Computed values

Calculations on a free-standing (001) film of 4 cation layers cut from tetragonal (P42/nmc) HfO2 (indexed on a 3.6 × 3.6 × 5.2 Å cell, bare) with r2SCAN+rVV10 (remark: this method missed its lab check; it may have no barrier to the lower form; only metastable) yield a cation interlayer relaxation Δd_1,2 vs. bulk (counted from the surface inward, top and bottom averaged) of 1.9 % and a cation interlayer relaxation Δd_2,3 vs. bulk (counted from the surface inward, top and bottom averaged) of 1.5 %. Calculations on a freestanding ZrO2 membrane with (110) faces and 6 cation layers, derived from the tetragonal P42/nmc polymorph (reference cell for hkl: 3.6 × 3.6 × 5.2 Å, O → NH substitutions per face: 1 per 26 Å²) with r2SCAN+rVV10 (remark: not checked against measurements; it may have no barrier to the lower form; only metastable) yield a cation interlayer relaxation Δd_1,2 vs. bulk (counted from the surface inward, top and bottom averaged) of 0.9 %, a cation interlayer relaxation Δd_2,3 vs. bulk (counted from the surface inward, top and bottom averaged) of 1.4 % and a cation interlayer relaxation Δd_3,4 vs. bulk (counted from the surface inward, top and bottom averaged) of 0.6 %. Calculations on a free-standing (-111) film of 2 cation layers cut from monoclinic (P21/c) Hf0.5Zr0.5O2 (Hf and Zr in alternate planes, in-plane lattice relaxed, with areas as cut, bare) with r2SCAN+rVV10 (remark: this method missed its lab check) yield a relaxation of the metal-layer spacing d_1,2 compared with the bulk crystal (first layer on the side with the higher vacuum energy level) of 2.7 %.